- 3C-SiC, antimony incorporated on the carbon sublattice, +1 charge state, excluding phonon scattering by free carriers: r2SCAN + T-matrix and Boltzmann transport (remark: this method missed its lab check on dopants that give free carriers; the defect's scattering is probably a little low; may not be converged in the phonon mesh; rough, as it's largely extrapolated to long waves) 300 K lattice thermal conductivity at a defect density of 1E21 cm-3 58.3 W m-1 K-1
- diamond (C), substitutional barium, charge state q = 0: r2SCAN + T-matrix and Boltzmann transport (remark: this method missed its lab check; rough, as it's largely extrapolated to long waves) 300 K lattice thermal conductivity at a defect density of 1E21 cm-3 88.3 W m-1 K-1
- zinc-blende BP, arsenic incorporated on the boron sublattice, +2 charge state, 1 × 10²⁰ defects per cm³, excluding phonon scattering by free carriers: HSE06 (partly with r2SCAN force constants) + T-matrix and Boltzmann transport (remark: the same calculation in r2SCAN missed its lab check on dopants that give free carriers; from a small supercell, whose images affect the defect strongly) lattice thermal conductivity κL at room temperature in the mass-only approximation for defect scattering 183 W m-1 K-1, lattice thermal conductivity at room temperature with defect scattering from force-constant changes only 377 W m-1 K-1
- wurtzite BeO (space group P63mc), C on Be's site, charge +2, no free-carrier scattering, 1e20 defects/cm³, averaged over directions: PBEsol (partly with r2SCAN force constants) + T-matrix and Boltzmann transport (remark: the same calculation in r2SCAN missed its lab check on dopants that give free carriers) lattice thermal conductivity κL at room temperature in the mass-only approximation for defect scattering 362 W m-1 K-1
- AlN, carbon at an interstitial site, -2 charge state, 1 × 10²⁰ defects per cm³, excluding phonon scattering by free carriers: r2SCAN + T-matrix and Boltzmann transport (remark: this method missed its lab check on dopants that give free carriers; the defect's scattering is probably a little low) lattice thermal conductivity perpendicular to the c axis at room temperature 148 W m-1 K-1, lattice thermal conductivity along the c axis at room temperature 131 W m-1 K-1
- bixbyite In2O3 (space group Ia-3), niobium incorporated on the indium sublattice, In position of site symmetry C2, defect charge +2, defect density 1E20/cm³, electron-phonon scattering not included: PBEsol (partly with r2SCAN force constants) + T-matrix and Boltzmann transport (remark: the same calculation in r2SCAN missed its lab check on dopants that give free carriers; the defect's scattering is probably a little low) lattice thermal conductivity at room temperature with defect scattering from force-constant changes only 11.7 W m-1 K-1
- ZnInGaO4 (space group R3m), boron incorporated on the gallium sublattice, 1×10²⁰ cm⁻³ of off-center boron in the +2 charge state, ordered host model, no scattering by free electrons or holes, mean over crystal directions: HSE06 (partly with r2SCAN force constants) + T-matrix and Boltzmann transport (remark: the same calculation in r2SCAN missed its lab check on dopants that give free carriers; the defect's scattering is probably a little low; the real, disordered material conducts heat much less well) lattice thermal conductivity at room temperature with defect scattering from force-constant changes only 15.8 W m-1 K-1
- zinc-blende GaP (space group F-43m), interstitial O, charge -2, no free-carrier scattering, 1e20 defects/cm³: HSE06 (partly with r2SCAN force constants) + T-matrix and Boltzmann transport (remark: the same calculation in r2SCAN missed its lab check on dopants that give free carriers; the defect's scattering is probably a little low) lattice thermal conductivity at room temperature with defect scattering from force-constant changes only (defect mass neglected) 43.7 W m-1 K-1
- beta-Ga2O3 (space group C2/m), Se on O's site, threefold (two octahedral Ga neighbors) O site, neutral, 1e20 defects/cm³, averaged over directions: PBEsol (partly with r2SCAN force constants) + T-matrix and Boltzmann transport (remark: the same calculation in r2SCAN missed its lab check) lattice thermal conductivity κL at room temperature for a boundary mean free path of 20 nm 5.11 W m-1 K-1, lattice thermal conductivity κL at room temperature for a boundary mean free path of 100 nm 8.09 W m-1 K-1, lattice thermal conductivity κL at room temperature for a boundary mean free path of 1000 nm 12.2 W m-1 K-1
- MgO, germanium incorporated on the magnesium sublattice, +2 charge state, 1 × 10²⁰ defects per cm³, excluding phonon scattering by free carriers: HSE06 (partly with r2SCAN force constants) + T-matrix and Boltzmann transport (remark: the same calculation in r2SCAN missed its lab check on dopants that give free carriers; the defect's scattering is probably a little low) lattice thermal conductivity κL at room temperature for a boundary mean free path of 20 nm 16.7 W m-1 K-1, lattice thermal conductivity κL at room temperature for a boundary mean free path of 100 nm 25.8 W m-1 K-1, lattice thermal conductivity κL at room temperature for a boundary mean free path of 1000 nm 34.7 W m-1 K-1
- GaAs, boron incorporated on the gallium sublattice, 1 × 10²⁰ neutral defects per cubic centimeter: HSE06 (partly with r2SCAN force constants) + T-matrix and Boltzmann transport (remark: the same calculation in r2SCAN missed its lab check) lattice thermal conductivity κL at room temperature for a boundary mean free path of 20 nm 6.03 W m-1 K-1, lattice thermal conductivity κL at room temperature for a boundary mean free path of 100 nm 12.4 W m-1 K-1, lattice thermal conductivity κL at room temperature for a boundary mean free path of 1000 nm 22.8 W m-1 K-1
- zinc-blende GeSi (space group F-43m), Pb on Si's site, ordered model, neutral: PBEsol (partly with r2SCAN force constants) + T-matrix and Boltzmann transport (remark: the same calculation in r2SCAN missed its lab check; the real, disordered material conducts heat much less well) lattice thermal conductivity at room temperature for a defect concentration of 1 × 10¹⁷ cm⁻³ 107 W m-1 K-1, κL at room temperature with 1 × 10¹⁸ defects/cm³ 97.3 W m-1 K-1, lattice thermal conductivity at room temperature for a defect concentration of 1 × 10¹⁹ cm⁻³ 73.6 W m-1 K-1, lattice thermal conductivity (LTC) with 1 × 10^20 defects/cm^3 at room temperature 37.6 W m-1 K-1, 300 K lattice thermal conductivity at a defect density of 1E21 cm-3 12.5 W m-1 K-1
- α-Al2O3 (space group R-3c), N on O's site, charge -1, no free-carrier scattering, 1e20 defects/cm³, averaged over directions: PBEsol (partly with r2SCAN force constants) + T-matrix and Boltzmann transport (remark: the same calculation in r2SCAN missed its lab check on dopants that give free carriers) lattice thermal conductivity κL at room temperature in the mass-only approximation for defect scattering 36.4 W m-1 K-1
- cubic BAs, lithium at an interstitial site, +1 charge state, 1 × 10²⁰ defects per cm³, excluding phonon scattering by free carriers: PBEsol (partly with r2SCAN force constants) + T-matrix and Boltzmann transport (remark: the same calculation in r2SCAN missed its lab check on dopants that give free carriers) lattice thermal conductivity at room temperature with defect scattering from force-constant changes only (defect mass neglected) 312 W m-1 K-1
- diamond cubic Si (space group Fd-3m), Er on Si's site, charge +1, Er relaxed off the site, no free-carrier scattering: r2SCAN + T-matrix and Boltzmann transport (remark: this method missed its lab check on dopants that give free carriers; rough, as its electronic state depends on the k-points; sensitive to a small gap between the defect's levels) lattice thermal conductivity at room temperature for a defect concentration of 1 × 10¹⁷ cm⁻³ 162 W m-1 K-1, κL at room temperature with 1 × 10¹⁸ defects/cm³ 149 W m-1 K-1, lattice thermal conductivity at room temperature for a defect concentration of 1 × 10¹⁹ cm⁻³ 109 W m-1 K-1, lattice thermal conductivity (LTC) with 1 × 10^20 defects/cm^3 at room temperature 44.4 W m-1 K-1
- monoclinic HfO2 (space group P21/c), interstitial Fe, charge +3, 3 unpaired electrons, no free-carrier scattering, averaged over directions: HSE06 (partly with r2SCAN force constants) + T-matrix and Boltzmann transport (remark: the same calculation in r2SCAN missed its lab check on dopants that give free carriers; the defect's scattering is probably a little low; leaves out scattering by the defect's spin or reorientation; the host's anharmonic force constants fit less well than usual) lattice thermal conductivity at room temperature for a defect concentration of 1 × 10¹⁷ cm⁻³ 13.1 W m-1 K-1, κL at room temperature with 1 × 10¹⁸ defects/cm³ 13.0 W m-1 K-1, lattice thermal conductivity at room temperature for a defect concentration of 1 × 10¹⁹ cm⁻³ 12.6 W m-1 K-1, lattice thermal conductivity (LTC) with 1 × 10^20 defects/cm^3 at room temperature 10.3 W m-1 K-1, 300 K lattice thermal conductivity at a defect density of 1E21 cm-3 5.38 W m-1 K-1
- β-Si3N4, sodium incorporated on the silicon sublattice, -3 charge state, 1 × 10²⁰ defects per cm³, excluding phonon scattering by free carriers: PBEsol (partly with r2SCAN force constants) + T-matrix and Boltzmann transport (remark: the same calculation in r2SCAN missed its lab check on dopants that give free carriers; the defect's scattering is probably a little low; this method makes the pure crystal's conductivity far too high) lattice thermal conductivity perpendicular to the c axis at room temperature 40.4 W m-1 K-1, lattice thermal conductivity along the c axis at room temperature 72.9 W m-1 K-1
- InAs, scandium incorporated on the indium sublattice, charge state q = 0: HSE06 (partly with r2SCAN force constants) + T-matrix and Boltzmann transport (remark: the same calculation in r2SCAN missed its lab check) lattice thermal conductivity at room temperature for a defect concentration of 1 × 10¹⁷ cm⁻³ 27.2 W m-1 K-1, κL at room temperature with 1 × 10¹⁸ defects/cm³ 27.0 W m-1 K-1, lattice thermal conductivity at room temperature for a defect concentration of 1 × 10¹⁹ cm⁻³ 25.1 W m-1 K-1, lattice thermal conductivity (LTC) with 1 × 10^20 defects/cm^3 at room temperature 17.0 W m-1 K-1, 300 K lattice thermal conductivity at a defect density of 1E21 cm-3 7.45 W m-1 K-1
- BN (space group F-43m), carbon incorporated on the nitrogen sublattice, -1 charge state, 1 × 10²⁰ defects per cm³, excluding phonon scattering by free carriers: r2SCAN + T-matrix and Boltzmann transport (remark: this method missed its lab check on dopants that give free carriers) lattice thermal conductivity κL at room temperature in the mass-only approximation for defect scattering 808 W m-1 K-1
- zinc-blende InP (space group F-43m), Co on In's site, charge -1, 3 unpaired electrons, no free-carrier scattering, 1e20 defects/cm³: PBEsol (partly with r2SCAN force constants) + T-matrix and Boltzmann transport (remark: the same calculation in r2SCAN missed its lab check on dopants that give free carriers; the defect's scattering is probably a little low; leaves out scattering by the defect's spin or reorientation) lattice thermal conductivity at room temperature with defect scattering from force-constant changes only 33.3 W m-1 K-1